Computed values

[LAK on r²SCAN geometries] a-InGaZnO4 at a low density of 5.53 g/cm³, In atom (neighbours O at 2.13, 2.13, 2.16 and 2.20 Å; nearest metal Zn at 2.82 Å; 3.67 Å from the defect) with the most spin in its sphere at an O vacancy holding one H (charge 0; as H on metal; the missing O was bonded to 1 In, 2 Ga and 1 Zn; nearest metals Ga at 1.8 Å, In at 2.5 Å, Ga at 2.6 Å, Zn at 2.6 Å and Zn at 3.3 Å) (remark: not checked against measurements; a learned potential made the glass; it may ionize in a larger cell; the isotropic part lacks core polarization; this form is never the stable one in HSE06): a_iso(¹¹⁵In) = 4645 MHz, principal value of A(¹¹⁵In) with the smallest magnitude = 4540 MHz, middle eigenvalue of the In-115 hyperfine matrix (ordered by magnitude) = 4544 MHz, strongest principal hyperfine coupling to the indium-115 nucleus = 4849 MHz
[HSE06 on r²SCAN geometries] amorphous In-Ga-Zn oxide (In:Ga:Zn = 2:1:3), In atom (neighbours O at 2.08, 2.10, 2.14, 2.16 and 2.16 Å; nearest metal Zn at 2.93 Å; 5.45 Å from the defect) at an O vacancy (charge +1; the missing O was bonded to 2 In and 2 Zn; nearest metals In at 1.8 Å, Zn at 1.8 Å, Zn at 2.4 Å, In at 2.4 Å and Zn at 3.7 Å) (remark: not checked against measurements; a learned potential made the glass; it may ionize in a larger cell; this method's Ga and In couplings were 30 to 70% too small in two measured radicals; the isotropic part lacks core polarization; this form is never the stable one in HSE06): a_iso(¹¹⁵In) = 54.5 MHz, principal value of A(¹¹⁵In) with the smallest magnitude = 51.2 MHz, middle eigenvalue of the In-115 hyperfine matrix (ordered by magnitude) = 51.7 MHz, strongest principal hyperfine coupling to the indium-115 nucleus = 60.6 MHz
[HSE06 on r²SCAN geometries] amorphous In-Ga-Zn-O (In:Ga:Zn = 4:1:1), In atom (neighbours O at 2.07, 2.12, 2.21, 2.21, 2.25 and 2.37 Å; nearest metal Ga at 3.08 Å; 3.73 Å from the defect) at an O vacancy holding one H (charge 0; as H on metal; the missing O was bonded to 2 In, 1 Ga and 1 Zn; nearest metals Zn at 2.0 Å, In at 2.3 Å, In at 2.3 Å, Ga at 2.3 Å and Ga at 3.3 Å) (remark: not checked against measurements; a learned potential made the glass; it may ionize in a larger cell; this method's Ga and In couplings were 30 to 70% too small in two measured radicals; the isotropic part lacks core polarization; this form is never the stable one in HSE06): a_iso(¹¹⁵In) = 77.7 MHz, principal value of A(¹¹⁵In) with the smallest magnitude = 77.0 MHz, middle eigenvalue of the In-115 hyperfine matrix (ordered by magnitude) = 77.6 MHz, strongest principal hyperfine coupling to the indium-115 nucleus = 78.6 MHz
[r2SCAN] In-Ga-O in the amorphous phase (In:Ga at. ratio 1:1), In atom (neighbours O at 2.01, 2.11, 2.12, 2.20 and 2.57 Å; H at 2.21 Å; nearest metal In at 3.36 Å; 2.21 Å from the defect) at an O vacancy holding two H (charge +1; as H2; the missing O was bonded to 3 Ga; nearest metals Ga at 1.8 Å, Ga at 2.2 Å, Ga at 2.3 Å, Ga at 3.3 Å and In at 3.4 Å) (remark: not checked against measurements; a learned potential made the glass; it may ionize in a larger cell; this method's Ga and In couplings were 30 to 70% too small in two measured radicals; the isotropic part lacks core polarization; this form is never the stable one in HSE06): a_iso(¹¹⁵In) = 1263 MHz, principal value of A(¹¹⁵In) with the smallest magnitude = 1228 MHz, middle eigenvalue of the In-115 hyperfine matrix (ordered by magnitude) = 1231 MHz, strongest principal hyperfine coupling to the indium-115 nucleus = 1329 MHz
[r2SCAN] amorphous In-Ga-Zn oxide (In:Ga:Zn = 1:1:2), In atom (neighbours O at 2.10, 2.14, 2.20, 2.26, 2.27 and 2.31 Å; nearest metal Zn at 3.28 Å; 4.74 Å from the defect) at an O vacancy (charge +1; the missing O was bonded to 1 In, 1 Ga and 2 Zn; nearest metals Ga at 1.7 Å, Zn at 2.2 Å, In at 2.4 Å, Zn at 2.9 Å and Ga at 3.2 Å) (remark: not checked against measurements; a learned potential made the glass; this method's Ga and In couplings were 30 to 70% too small in two measured radicals; the isotropic part lacks core polarization; this form is never the stable one in HSE06): a_iso(¹¹⁵In) = 71.6 MHz, principal value of A(¹¹⁵In) with the smallest magnitude = 68.4 MHz, middle eigenvalue of the In-115 hyperfine matrix (ordered by magnitude) = 69.0 MHz, strongest principal hyperfine coupling to the indium-115 nucleus = 77.2 MHz
[r2SCAN] amorphous In-Ga-Zn-O (In:Ga:Zn = 3:1:1), In atom (neighbours O at 2.05, 2.11, 2.21 and 2.27 Å; nearest metal Zn at 2.79 Å; 2.06 Å from the defect) with the most spin in its sphere at an O vacancy (charge +1; the missing O was bonded to 2 In and 2 Zn; nearest metals Zn at 1.7 Å, In at 2.1 Å, Zn at 2.3 Å, In at 2.4 Å and In at 3.8 Å) (remark: not checked against measurements; a learned potential made the glass; it may ionize in a larger cell; this method's Ga and In couplings were 30 to 70% too small in two measured radicals; the isotropic part lacks core polarization; this form is never the stable one in HSE06): a_iso(¹¹⁵In) = 2434 MHz, principal value of A(¹¹⁵In) with the smallest magnitude = 2375 MHz, middle eigenvalue of the In-115 hyperfine matrix (ordered by magnitude) = 2376 MHz, strongest principal hyperfine coupling to the indium-115 nucleus = 2552 MHz
[LAK on r²SCAN geometries] In-Zn-O in the amorphous phase (In:Zn at. ratio 1:2), In atom (neighbours O at 2.09, 2.15, 2.20, 2.25, 2.33 and 2.35 Å; nearest metal Zn at 3.20 Å; 3.96 Å from the defect) at interstitial H (charge 0; as H on metal; nearest metals Zn at 1.8 Å, Zn at 2.0 Å, In at 2.2 Å, Zn at 3.1 Å and Zn at 3.1 Å) (remark: a learned potential made the glass; the structure isn't a minimum in HSE06; the isotropic part lacks core polarization; this form is never the stable one in HSE06): a_iso(¹¹⁵In) = -40.8 MHz, principal value of A(¹¹⁵In) with the smallest magnitude = -40.4 MHz, middle eigenvalue of the In-115 hyperfine matrix (ordered by magnitude) = -40.6 MHz, strongest principal hyperfine coupling to the indium-115 nucleus = -41.4 MHz
[LAK on r²SCAN geometries] amorphous In-Ga-Zn-O (In:Ga:Zn = 2:1:1), In atom (neighbours O at 2.14, 2.15, 2.17, 2.17 and 2.45 Å; nearest metal Ga at 3.16 Å; 2.24 Å from the defect) at an O vacancy (charge +1; the missing O was bonded to 3 In and 1 Zn; nearest metals In at 2.1 Å, Zn at 2.2 Å, In at 2.2 Å, In at 2.6 Å and Ga at 3.3 Å) (remark: not checked against measurements; a learned potential made the glass; it may ionize in a larger cell; the isotropic part lacks core polarization; this form is never the stable one in HSE06): a_iso(¹¹⁵In) = 1259 MHz, principal value of A(¹¹⁵In) with the smallest magnitude = 1229 MHz, middle eigenvalue of the In-115 hyperfine matrix (ordered by magnitude) = 1232 MHz, strongest principal hyperfine coupling to the indium-115 nucleus = 1317 MHz
[LAK on r²SCAN geometries] amorphous In-Ga-Zn-O (In:Ga:Zn = 3:1:2), In atom (neighbours O at 2.03, 2.08, 2.16, 2.19 and 2.21 Å; nearest metal Zn at 3.13 Å; 2.21 Å from the defect) at an O vacancy (charge +1; the missing O was bonded to 2 In, 1 Ga and 1 Zn; nearest metals Ga at 1.8 Å, In at 2.2 Å, In at 2.6 Å, Zn at 2.7 Å and Ga at 3.7 Å) (remark: not checked against measurements; a learned potential made the glass; it may ionize in a larger cell; the isotropic part lacks core polarization; this form is never the stable one in HSE06): a_iso(¹¹⁵In) = 39.0 MHz, principal value of A(¹¹⁵In) with the smallest magnitude = 31.0 MHz, middle eigenvalue of the In-115 hyperfine matrix (ordered by magnitude) = 32.0 MHz, strongest principal hyperfine coupling to the indium-115 nucleus = 54.0 MHz
[r2SCAN] amorphous In-Ga-Zn oxide (In:Ga:Zn = 5:1:3), In atom (neighbours O at 2.03, 2.05, 2.10 and 2.12 Å; nearest metal In at 3.18 Å; 2.35 Å from the defect) at an O vacancy (charge +1; the missing O was bonded to 4 In; nearest metals In at 2.0 Å, In at 2.3 Å, In at 2.4 Å, In at 2.6 Å and In at 3.7 Å) (remark: not checked against measurements; a learned potential made the glass; it may ionize in a larger cell; this method's Ga and In couplings were 30 to 70% too small in two measured radicals; the isotropic part lacks core polarization; this form is never the stable one in HSE06): a_iso(¹¹⁵In) = 154 MHz, principal value of A(¹¹⁵In) with the smallest magnitude = 147 MHz, middle eigenvalue of the In-115 hyperfine matrix (ordered by magnitude) = 149 MHz, strongest principal hyperfine coupling to the indium-115 nucleus = 164 MHz
[HSE06 on r²SCAN geometries] amorphous In-Ga oxide (In:Ga = 1:5), In atom (neighbours O at 2.13, 2.16, 2.20, 2.25 and 2.39 Å; nearest metal Ga at 3.00 Å; 2.0 Å from the defect) with the most spin in its sphere at an O vacancy (charge +1; the missing O was bonded to 1 In and 2 Ga; nearest metals In at 2.0 Å, Ga at 2.0 Å, Ga at 3.1 Å, Ga at 3.1 Å and Ga at 3.5 Å) (remark: not checked against measurements; a learned potential made the glass; this method's Ga and In couplings were 30 to 70% too small in two measured radicals; the isotropic part lacks core polarization; this form is never the stable one in HSE06): a_iso(¹¹⁵In) = 3245 MHz, principal value of A(¹¹⁵In) with the smallest magnitude = 3180 MHz, middle eigenvalue of the In-115 hyperfine matrix (ordered by magnitude) = 3186 MHz, strongest principal hyperfine coupling to the indium-115 nucleus = 3369 MHz
[r2SCAN] amorphous In-Ga-Zn-O (In:Ga:Zn = 2:3:1), In atom (neighbours O at 2.03, 2.07, 2.07 and 2.13 Å; nearest metal Zn at 3.28 Å; 2.29 Å from the defect) at an O vacancy (charge +1; the missing O was bonded to 3 In; nearest metals In at 1.7 Å, In at 2.2 Å, In at 2.3 Å, Ga at 3.1 Å and Zn at 3.4 Å) (remark: not checked against measurements; a learned potential made the glass; this method's Ga and In couplings were 30 to 70% too small in two measured radicals; the isotropic part lacks core polarization; this form is never the stable one in HSE06): a_iso(¹¹⁵In) = 349 MHz, principal value of A(¹¹⁵In) with the smallest magnitude = 336 MHz, middle eigenvalue of the In-115 hyperfine matrix (ordered by magnitude) = 338 MHz, strongest principal hyperfine coupling to the indium-115 nucleus = 373 MHz
[LAK on r²SCAN geometries] In-Zn-O in the amorphous phase (In:Zn at. ratio 2:1), In atom (neighbours O at 2.12, 2.15, 2.19, 2.20 and 2.25 Å; nearest metal In at 3.17 Å; 4.87 Å from the defect) at an O vacancy (charge +1; the missing O was bonded to 3 In; nearest metals In at 1.9 Å, In at 2.1 Å, In at 2.2 Å, Zn at 3.5 Å and Zn at 3.6 Å) (remark: not checked against measurements; a learned potential made the glass; the structure isn't a minimum in HSE06; it may ionize in a larger cell; the isotropic part lacks core polarization; this form is never the stable one in HSE06): a_iso(¹¹⁵In) = 74.9 MHz, principal value of A(¹¹⁵In) with the smallest magnitude = 73.0 MHz, middle eigenvalue of the In-115 hyperfine matrix (ordered by magnitude) = 73.4 MHz, strongest principal hyperfine coupling to the indium-115 nucleus = 78.4 MHz
[HSE06 on r²SCAN geometries] amorphous In-Ga-Zn oxide (In:Ga:Zn = 1:1:4), In atom (neighbours O at 2.09, 2.11, 2.18, 2.24 and 2.31 Å; nearest metal Zn at 3.09 Å; 5.22 Å from the defect) at an O vacancy (charge +1; the missing O was bonded to 2 Ga and 2 Zn; nearest metals Ga at 1.8 Å, Ga at 1.9 Å, Zn at 2.5 Å, Zn at 2.7 Å and Zn at 3.3 Å) (remark: not checked against measurements; a learned potential made the glass; it may ionize in a larger cell; this method's Ga and In couplings were 30 to 70% too small in two measured radicals; the isotropic part lacks core polarization; this form is never the stable one in HSE06): a_iso(¹¹⁵In) = 172 MHz, principal value of A(¹¹⁵In) with the smallest magnitude = 169 MHz, middle eigenvalue of the In-115 hyperfine matrix (ordered by magnitude) = 169 MHz, strongest principal hyperfine coupling to the indium-115 nucleus = 176 MHz
[LAK on r²SCAN geometries] amorphous In-Ga-Zn-O (In:Ga:Zn = 3:2:1), In atom (neighbours O at 2.14, 2.14, 2.19, 2.19, 2.25 and 2.29 Å; nearest metal Ga at 3.20 Å; 4.66 Å from the defect) at an O vacancy (charge +1; the missing O was bonded to 1 In and 2 Ga; nearest metals Ga at 1.8 Å, Ga at 2.1 Å, In at 2.6 Å, Ga at 3.3 Å and Zn at 3.6 Å) (remark: not checked against measurements; a learned potential made the glass; it may ionize in a larger cell; the isotropic part lacks core polarization; this form is never the stable one in HSE06): a_iso(¹¹⁵In) = 102 MHz, principal value of A(¹¹⁵In) with the smallest magnitude = 100 MHz, middle eigenvalue of the In-115 hyperfine matrix (ordered by magnitude) = 101 MHz, strongest principal hyperfine coupling to the indium-115 nucleus = 106 MHz
[r2SCAN] In-Zn-O in the amorphous phase (In:Zn at. ratio 1:3), In atom (neighbours O at 2.10, 2.15, 2.15, 2.16 and 2.22 Å; nearest metal Zn at 2.99 Å; 4.89 Å from the defect) at an O vacancy (charge +1; the missing O was bonded to 1 In and 3 Zn; nearest metals Zn at 2.0 Å, Zn at 2.2 Å, In at 2.4 Å, Zn at 2.8 Å and Zn at 3.4 Å) (remark: not checked against measurements; a learned potential made the glass; it may ionize in a larger cell; this method's Ga and In couplings were 30 to 70% too small in two measured radicals; the isotropic part lacks core polarization; this form is never the stable one in HSE06): a_iso(¹¹⁵In) = 74.5 MHz, principal value of A(¹¹⁵In) with the smallest magnitude = 74.2 MHz, middle eigenvalue of the In-115 hyperfine matrix (ordered by magnitude) = 74.5 MHz, strongest principal hyperfine coupling to the indium-115 nucleus = 74.8 MHz
[r2SCAN] amorphous In-Ga-Zn oxide (In:Ga:Zn = 1:3:6), In atom (neighbours O at 2.05, 2.12, 2.15, 2.25 and 2.27 Å; nearest metal Zn at 3.01 Å; 2.6 Å from the defect) at an O vacancy (charge +1; the missing O was bonded to 3 In and 1 Zn; nearest metals In at 2.3 Å, Zn at 2.5 Å, In at 2.5 Å, In at 2.6 Å and In at 3.0 Å) (remark: not checked against measurements; a learned potential made the glass; it may ionize in a larger cell; this method's Ga and In couplings were 30 to 70% too small in two measured radicals; the isotropic part lacks core polarization; this form is never the stable one in HSE06): a_iso(¹¹⁵In) = 381 MHz, principal value of A(¹¹⁵In) with the smallest magnitude = 373 MHz, middle eigenvalue of the In-115 hyperfine matrix (ordered by magnitude) = 375 MHz, strongest principal hyperfine coupling to the indium-115 nucleus = 394 MHz
[LAK on r²SCAN geometries] amorphous In-Ga-Zn-O (In:Ga:Zn = 1:2:1), In atom (neighbours O at 2.05, 2.09, 2.21, 2.23 and 2.35 Å; nearest metal Ga at 2.97 Å; 5.24 Å from the defect) at an O vacancy holding one H (charge 0; as H on metal; the missing O was bonded to 1 In, 2 Ga and 1 Zn; nearest metals Ga at 1.7 Å, In at 1.8 Å, Ga at 2.1 Å, Zn at 2.6 Å and Zn at 3.6 Å) (remark: not checked against measurements; a learned potential made the glass; the isotropic part lacks core polarization; this form is never the stable one in HSE06): a_iso(¹¹⁵In) = 138 MHz, principal value of A(¹¹⁵In) with the smallest magnitude = 135 MHz, middle eigenvalue of the In-115 hyperfine matrix (ordered by magnitude) = 135 MHz, strongest principal hyperfine coupling to the indium-115 nucleus = 144 MHz
[r2SCAN] In-Zn-O in the amorphous phase (In:Zn at. ratio 5:1), In atom (neighbours O at 2.03, 2.04, 2.15 and 2.17 Å; nearest metal In at 3.07 Å; 2.57 Å from the defect) at an O vacancy (charge +1; the missing O was bonded to 2 In and 1 Zn; nearest metals In at 1.6 Å, Zn at 2.1 Å, In at 2.5 Å, In at 2.6 Å and Zn at 2.7 Å) (remark: not checked against measurements; a learned potential made the glass; it may ionize in a larger cell; this method's Ga and In couplings were 30 to 70% too small in two measured radicals; the isotropic part lacks core polarization; this form is never the stable one in HSE06): a_iso(¹¹⁵In) = 387 MHz, principal value of A(¹¹⁵In) with the smallest magnitude = 370 MHz, middle eigenvalue of the In-115 hyperfine matrix (ordered by magnitude) = 376 MHz, strongest principal hyperfine coupling to the indium-115 nucleus = 415 MHz
[LAK on r²SCAN geometries] In-Zn-O in the amorphous phase (In:Zn at. ratio 1:1), In atom (neighbours O at 2.07, 2.12, 2.24, 2.29, 2.29 and 2.42 Å; nearest metal Zn at 3.14 Å; 4.12 Å from the defect) at an O vacancy (charge +1; the missing O was bonded to 1 In and 2 Zn; nearest metals Zn at 1.8 Å, In at 2.0 Å, Zn at 2.3 Å, Zn at 3.4 Å and Zn at 3.5 Å) (remark: not checked against measurements; a learned potential made the glass; the isotropic part lacks core polarization; this form is never the stable one in HSE06): a_iso(¹¹⁵In) = 19.1 MHz, principal value of A(¹¹⁵In) with the smallest magnitude = 17.2 MHz, middle eigenvalue of the In-115 hyperfine matrix (ordered by magnitude) = 17.3 MHz, strongest principal hyperfine coupling to the indium-115 nucleus = 22.8 MHz
[r2SCAN] amorphous In-Ga-Zn-O (In:Ga:Zn = 5:1:6), In atom (neighbours O at 2.08, 2.11, 2.12, 2.23 and 2.23 Å; nearest metal Zn at 2.92 Å; 4.81 Å from the defect) at an O vacancy (charge +1; the missing O was bonded to 2 In, 1 Ga and 1 Zn; nearest metals Ga at 1.8 Å, In at 2.0 Å, Zn at 2.4 Å, In at 2.7 Å and In at 3.6 Å) (remark: not checked against measurements; a learned potential made the glass; this method's Ga and In couplings were 30 to 70% too small in two measured radicals; the isotropic part lacks core polarization; this form is never the stable one in HSE06): a_iso(¹¹⁵In) = 69.6 MHz, principal value of A(¹¹⁵In) with the smallest magnitude = 66.3 MHz, middle eigenvalue of the In-115 hyperfine matrix (ordered by magnitude) = 66.6 MHz, strongest principal hyperfine coupling to the indium-115 nucleus = 76.0 MHz
[LAK on r²SCAN geometries] amorphous In-Ga-Zn oxide (In:Ga:Zn = 10:1:1), In atom (neighbours O at 2.09, 2.15, 2.18, 2.25 and 2.57 Å; nearest metal In at 3.20 Å; 2.31 Å from the defect) at an O vacancy (charge +1; the missing O was bonded to 4 In; nearest metals In at 2.2 Å, In at 2.3 Å, In at 2.4 Å and In at 2.7 Å) (remark: not checked against measurements; a learned potential made the glass; it may ionize in a larger cell; the isotropic part lacks core polarization; this form is never the stable one in HSE06): a_iso(¹¹⁵In) = 481 MHz, principal value of A(¹¹⁵In) with the smallest magnitude = 468 MHz, middle eigenvalue of the In-115 hyperfine matrix (ordered by magnitude) = 471 MHz, strongest principal hyperfine coupling to the indium-115 nucleus = 504 MHz